First-principles data

crystal; space group; case; theory; remark; calculated band gap [eV]; experimental value
Pb₂SnSe₂Te; P3̄m1, no. 164; +4.5% biaxial strain parallel to (101̄0); HISS; -; 0.22; -
ordered PtSe₀.₅S₀.₅; Fmmm, no. 69; -; r2SCAN; doubtful; 0.51; -
CuAu-ordered In₀.₅Ga₀.₅Sb; -; -; TASK; -; 0.29; In0.5Ga0.5Sb (alloy, F-43m): band gap = 0.34 eV
In₂AlSb₃; I4̄m2, no. 119; -; LDA; -; 0.23; -
RuCu; P4mm, no. 99; -; PBEsol; -; 0.00; -
Mg₂CdZn₂S₅; R3m, no. 160; -; PBEsol0; -; 3.70; -
Zn₇Al; Fm3̄m, no. 225; -; LAK; -; 0.00; -
ZrMoGe₄; Cmmm, no. 65; lattice fixed to that of WMoGe₄; PBEsol; -; 0.00; -
Cu2Al2Te3S; C2; on the lattice of Cu2Ga2Te3S; HSE06; -; 2.09; -
CsPbSb; P3m1, no. 156; -; HSE06; -; 0.67; -
LuInOSe₂; P4/nmm, no. 129; -; MS1; -; 0.95; -
HfPtS₄; P3̄m1, no. 164; ε_biax = +2% in the (0001) plane, all other strains zero; optB88-vdW; -; 0.79; -
PSI; P3m1, no. 156; -; GW (G0W0@r2SCAN); -; 1.70; -
HfTaSi₂CGe₃; Cm, no. 8; -; LDA; -; 0.00; -
Hg₂MgSeTe₂; Cm, no. 8; -; HSE06; -; 0.82; -
AlGa₂P₂Sb; Cm, no. 8; -2% biaxial strain parallel to (100); GW (G0W0@HSE06); -; 1.33; -